DFT results

| Formula | System | Method | Remark | log10 of the uptake rate on TiN(100) over that on Si3N4 at 150 °C | log10 of the uptake rate on TiN(100) over that on Si3N4 at 250 °C | log10 of the uptake rate on TiN(100) over that on Si3N4 at 350 °C |
|---|---|---|---|---|---|---|
| adsorbate-free TiN(100) versus a-Si3N4 with coverages of 4.3 NH2 nm⁻² and 4.3 NH nm⁻² | initial uptake of ZrCl4 after the inhibitor butanethiol (100 Pa; a layer with a one-molecule gap in each cell wherever it stays), under 10 Pa of precursor | transition-state theory on optB88-vdW//r2SCAN+rVV10 (no better than guessing on published processes) | r2SCAN+rVV10 missed its lab check on sticking probabilities; first steps on ideal surfaces, not a film's selectivity; one patch of a glass that a learned potential made; the slab has a lower form; this approach missed its lab check on selectivity; uptake on Si3N4 may be too high; uptake on TiN(100) is rough | -13.9 | -12.2 | -11.1 |